Relaxed structures from a DFT study of a free-standing (101) film of 3 cation layers cut from tetragonal (P42/nmc) Hf0.5Zr0.5O2; indexed on a 3.6 × 3.6 × 5.2 Å cell, Hf and Zr in alternate planes, with 4 × (O replaced by 2 F) on each face per 45 Å² cell

They can include metastable forms, forms that only their symmetry keeps from distorting, and reference structures, such as a clean host or a free molecule. Many lattices were held, and may come from another functional. Learned potentials proposed many of the starting structures, and made any amorphous part.

A film (16 F, 6 Hf, 16 O and 6 Zr atoms), relaxed in r2SCAN+rVV10:
44
Lattice="7.1594 0 0 3.5797 6.2971 0 0 0 25.3" pbc="T T F"
F 2.312 1.33 6.978
F 6.725 4.507 7.43
F 5.256 0.525 7.633
F 4.613 3.108 8.137
F 4.301 5.94 8.285
O 2.08 3.575 8.504
Zr 1.835 1.512 8.769
O 7.134 2.276 9.119
Hf 7.54 4.4 9.143
F 3.286 0.063 9.253
Zr 5.31 1.469 9.296
Hf 3.625 4.435 9.468
O 9.201 5.75 9.951
O 3.483 2.285 10.141
F 5.609 4.232 10.097
F 1.083 0.264 10.599
O 7.84 3.979 11.187
O 5.645 1.694 11.573
O 3.567 4.391 11.597
O 3.58 0.172 12.19
Hf 3.76 2.359 12.226
Zr 8.965 5.571 12.154
O 1.837 1.796 12.543
Zr 5.203 5.852 12.507
Hf 7.218 2.708 12.631
O 6.974 0.159 13.311
O 5.513 3.932 13.258
O 8.5 4.264 13.61
F 4.15 1.965 14.236
F 2.026 0.001 14.574
O 6.982 2.361 14.63
O 3.647 4.575 15.385
Hf 7.126 0.439 15.498
Zr 5.358 3.406 15.478
Zr 8.753 4.047 15.707
O 8.766 6.212 15.725
F 2.038 1.987 15.854
O 6.77 4.646 16.136
Hf 3.33 0.413 16.502
F 4.225 2.301 16.795
F 6.59 1.851 16.868
F 4.882 6.282 17
F 9.101 4.065 17.589
F 3.637 0.193 18.322

A film (16 F, 6 Hf, 16 O and 6 Zr atoms), relaxed in r2SCAN+rVV10:
44
Lattice="7.1594 0 0 3.5797 6.2971 0 0 0 26" pbc="T T F"
F 5.41 1.479 7.012
F 2.965 4.485 7.753
F 7.545 2.869 8.198
F 3.066 1.645 8.304
F 7.137 0.427 8.732
Zr 5.259 1.602 8.866
F 8.054 5.863 8.941
O 5.136 3.603 8.951
Hf 3.551 4.726 9.558
Zr 1.556 1.647 9.721
Hf 6.979 4.269 9.698
O 9.078 3.609 10.03
O 5.45 5.851 10.185
O 6.769 2.294 10.419
F 3.791 1.603 10.558
F 9.7 6.044 10.943
O 4.145 4.038 11.555
O 7.222 4.524 11.684
O 1.596 1.634 11.879
Zr 5.34 5.615 12.402
Hf 3.447 2.422 12.564
O 5.415 1.682 12.684
Hf 7.118 2.709 12.703
Zr 8.838 5.879 12.934
O 3.407 0.342 12.993
O 9.055 3.792 13.479
O 3.756 6.226 13.505
O 5.748 4.072 13.764
F 3.722 2.363 14.562
O 7.319 2.308 14.749
O 8.864 6.027 15.002
F 2.19 0.426 15.295
Hf 7.294 0.252 15.62
Zr 5.442 3.198 15.626
Zr 8.838 3.938 15.661
O 3.748 4.489 15.838
O 6.804 4.45 16.342
F 6.419 1.605 16.845
F 4.152 1.886 16.871
F 1.805 2.557 17.005
Hf 3.341 0.063 17.118
F 8.783 5.431 17.362
F 4.854 6.245 17.397
F 3.293 0.11 18.988

A film (16 F, 6 Hf, 16 O and 6 Zr atoms), relaxed in r2SCAN+rVV10:
44
Lattice="7.1594 0 0 3.5797 6.2971 0 0 0 25.1" pbc="T T F"
F 1.852 1.27 7.014
F 6.381 4.464 7.695
F 6.613 1.722 8.139
F 4.108 2.87 8.056
F 3.773 0.375 8.403
F 4.001 5.734 8.401
Zr 1.612 1.304 8.868
O 8.661 3.42 8.906
Hf 3.286 4.161 9.431
Hf 7.155 4.787 9.408
Zr 5.173 1.502 9.534
F 5.479 3.564 9.88
O 8.973 5.782 10.045
O 3.283 2.15 10.229
O 5.7 6.029 10.281
F 7.252 1.492 10.386
O 7.461 4.12 11.383
O 3.542 4.4 11.43
O 5.301 1.713 11.688
O 1.691 1.662 12.321
Zr 8.937 5.537 12.283
Zr 5.313 5.8 12.336
Hf 3.479 2.495 12.416
Hf 7.014 2.495 12.506
O 3.636 0.144 12.674
O 7.003 0.166 13.155
O 5.397 3.916 13.287
O 9.118 3.939 13.521
F 4.016 2.037 14.377
F 1.981 0.102 14.541
O 6.951 2.357 14.49
Zr 5.428 3.472 15.442
Hf 7.248 0.533 15.457
O 3.767 4.705 15.47
O 8.858 6.286 15.536
Zr 8.919 4.163 15.688
F 1.964 2.068 15.836
O 6.899 4.724 15.941
Hf 3.399 0.516 16.303
F 6.614 1.954 16.786
F 4.238 2.389 16.77
F 1.424 0.083 16.985
F 9.188 4.088 17.566
F 3.825 0.177 18.086

A film (16 F, 6 Hf, 16 O and 6 Zr atoms), relaxed in r2SCAN+rVV10:
44
Lattice="7.1594 0 0 3.5797 6.2971 0 0 0 24.1" pbc="T T F"
F 1.9 1.328 6.983
F 6.374 4.487 7.706
F 4.167 2.97 8.019
F 6.616 1.733 8.08
F 3.833 0.368 8.343
F 4.033 5.781 8.449
Zr 1.621 1.359 8.828
O 8.678 3.474 8.854
Hf 3.297 4.176 9.444
Hf 7.197 4.809 9.395
Zr 5.171 1.536 9.488
F 5.502 3.595 9.916
O 3.288 2.156 10.105
O 8.988 5.828 10.071
F 7.229 1.658 10.328
O 5.751 6.082 10.26
O 7.495 4.195 11.404
O 3.534 4.346 11.458
O 5.217 1.704 11.705
O 1.764 1.74 12.184
Zr 5.302 5.835 12.219
Zr 8.898 5.605 12.346
Hf 3.508 2.549 12.511
Hf 7.027 2.454 12.457
O 7.055 0.271 12.619
O 3.573 0.102 13.03
O 5.532 3.956 13.244
O 9.113 3.915 13.562
F 1.666 0.58 14.425
O 6.795 2.167 14.455
O 3.849 2.298 14.552
F 3.961 5.003 14.868
O 9.048 6.23 14.864
Zr 5.49 3.501 15.325
Hf 3.535 0.386 15.371
Zr 9.267 4.13 15.56
O 7.22 4.603 15.657
Hf 7.206 0.691 15.809
F 1.527 2.277 16.285
F 5.307 6.084 16.633
F 3.91 3.524 16.711
F 6.202 2.129 16.843
F 4.018 0.909 17.117
F 9.849 5.609 17.051

A film (16 F, 6 Hf, 16 O and 6 Zr atoms), relaxed in r2SCAN+rVV10:
44
Lattice="7.1594 0 0 3.5797 6.2971 0 0 0 25.8" pbc="T T F"
F 5.575 1.651 7.022
F 6.891 3.483 8.262
F 3.391 1.768 8.704
Zr 5.458 1.917 8.88
F 0.98 0.025 9.016
F 9.315 6.114 9.097
O 5.026 3.742 9.833
F 6.796 5.998 9.937
O 2.02 3.524 10.06
Hf 7.232 4.074 10.218
Zr 1.944 1.424 10.346
O 7.069 1.996 10.256
Hf 3.542 4.948 10.304
F 3.89 1.801 11.161
F 8.85 5.621 11.375
O 4.721 6.121 11.485
O 6.749 4.015 12.176
O 1.81 2.042 12.531
O 3.501 4.273 12.531
O 5.646 1.444 12.958
O 3.571 0.13 13.335
Hf 3.786 2.274 13.282
Zr 5.443 5.419 13.252
Zr 9.195 5.682 13.394
Hf 7.261 2.498 13.493
O 0.366 0.219 14.283
O 5.313 3.616 14.318
O 8.466 4.03 14.425
F 5.171 0.221 15.296
O 3.345 2.161 15.327
O 7.07 2.352 15.554
F 3.394 4.627 15.688
F 6.346 5.477 15.769
Zr 8.839 3.324 16.339
Hf 7.036 0.411 16.433
Zr 5.272 3.466 16.407
Hf 3.595 0.695 16.959
O 1.58 1.351 17.035
O 5.469 1.575 17.247
F 8.943 5.3 17.303
F 7.03 3.783 17.519
F 4.63 5.222 17.531
F 3.442 2.948 17.629
F 3.392 0.249 18.778

A film (16 F, 6 Hf, 16 O and 6 Zr atoms), relaxed in r2SCAN+rVV10:
44
Lattice="7.1594 0 0 3.5797 6.2971 0 0 0 25.9" pbc="T T F"
F 5.093 1.705 6.993
F 3.036 1.937 8.541
F 6.991 2.757 8.612
Zr 5.104 1.746 8.863
F 7.15 5.648 9.015
F 9.513 6.182 9.039
F 1.001 0.226 9.096
O 4.977 3.687 9.613
O 9.047 3.687 10.122
Zr 1.858 1.621 10.311
Hf 6.959 4.199 10.285
Hf 3.59 4.934 10.32
F 3.913 1.436 10.687
O 6.996 2.129 10.95
O 5.455 5.809 11.178
F 9.119 5.857 11.366
O 3.859 4.083 12.178
O 7.228 4.357 12.43
O 1.903 1.927 12.467
O 5.147 1.557 12.973
Hf 7.002 2.298 13.005
Zr 5.27 5.494 13.231
O 7.155 0.22 13.269
Zr 8.774 5.743 13.375
Hf 3.499 2.564 13.551
O 3.339 0.264 14.084
O 5.368 3.666 14.259
O 9.507 4.145 14.395
F 7.832 2.166 14.959
F 5.558 0.291 15.405
O 4.917 5.918 15.563
O 3.602 2.31 15.751
O 7.254 4.601 15.876
Hf 3.285 0.254 16.227
Zr 5.14 3.921 16.256
Zr 8.857 3.478 16.413
Hf 6.989 0.303 17.049
F 6.276 2.314 16.999
O 3.308 4.591 17.019
F 1.702 1.445 17.214
F 4.805 0.273 17.617
F 5.801 5.339 17.744
F 8.278 3.727 18.217
F 7.15 0.389 18.907

A film (16 F, 6 Hf, 16 O and 6 Zr atoms), relaxed in r2SCAN+rVV10:
44
Lattice="7.1594 0 0 3.5797 6.2971 0 0 0 24.1" pbc="T T F"
F 1.75 1.652 7.022
F 5.382 1.903 7.286
F 3.942 4.102 7.39
F 6.768 4.114 7.4
F 7.051 0.226 8.207
F 3.657 0.264 8.207
F 8.916 3.747 8.62
Zr 1.774 1.5 8.886
Zr 5.362 1.491 9.111
Hf 3.578 4.693 9.145
Hf 7.135 4.747 9.145
F 5.377 3.616 9.425
O 3.469 2.298 9.695
O 7.244 2.212 9.783
O 5.352 5.903 9.791
O 8.944 5.806 9.893
O 3.585 4.43 11.216
O 7.147 4.44 11.179
O 5.316 1.661 11.417
O 1.831 1.596 11.589
Hf 3.572 2.535 12.014
Hf 7.163 2.483 12.012
Zr 5.346 5.706 12.07
Zr 8.941 5.657 12.07
O 7.118 0.315 12.474
O 3.601 0.225 12.711
O 5.406 3.737 12.876
O 8.901 3.742 12.867
O 3.573 2.405 14.158
O 7.159 2.268 14.291
O 5.241 5.927 14.348
O 9.069 5.888 14.399
F 7.148 4.599 14.649
Hf 3.574 0.408 14.942
Zr 5.367 3.486 14.945
Zr 8.945 3.509 14.957
Hf 7.156 0.413 15.209
F 3.587 4.462 15.59
F 1.931 1.617 15.844
F 5.227 1.606 15.84
F 5.808 3.984 16.71
F 8.511 3.983 16.726
F 7.148 6.213 16.752
F 7.167 0.34 17.078

A film (16 F, 6 Hf, 16 O and 6 Zr atoms), relaxed in r2SCAN+rVV10:
44
Lattice="7.1594 0 0 3.5797 6.2971 0 0 0 25.3" pbc="T T F"
F 5.314 1.65 6.991
F 7.623 4.105 7.942
F 0.993 1.24 7.966
F 3.084 2.892 8.288
F 9.854 5.811 8.648
Zr 5.118 1.538 8.834
O 3.45 0.329 8.909
O 5.315 3.666 9.04
Zr 1.861 1.478 9.644
Hf 6.926 4.736 9.603
Hf 3.586 4.372 9.77
F 6.845 1.729 10.031
F 8.711 3.6 10.048
O 5.051 5.828 10.415
O 3.739 2.312 10.478
F 8.658 5.87 10.721
O 6.662 4.105 11.619
O 3.385 4.454 11.888
O 1.609 1.837 11.96
O 5.504 1.557 12.365
Hf 3.67 2.355 12.503
O 3.469 0.246 12.639
Zr 5.328 5.555 12.648
Zr 8.979 5.77 12.789
Hf 7.153 2.591 12.9
O 7.241 0.245 13.565
O 5.168 3.672 13.663
O 8.336 4.107 13.806
F 2.893 2.212 14.433
F 4.963 0.294 14.798
O 5.696 5.855 14.895
O 6.973 2.35 15.133
F 3.326 4.614 15.269
Hf 0.259 0.38 15.688
Zr 5.542 3.908 15.654
Zr 8.835 3.383 15.894
Hf 3.565 0.386 16.441
O 7.29 4.605 16.434
F 4.384 2.366 16.459
O 1.75 1.446 16.558
F 5.877 0.314 16.974
F 4.763 5.249 17.091
F 2.414 3.875 17.573
F 3.546 0.33 18.309
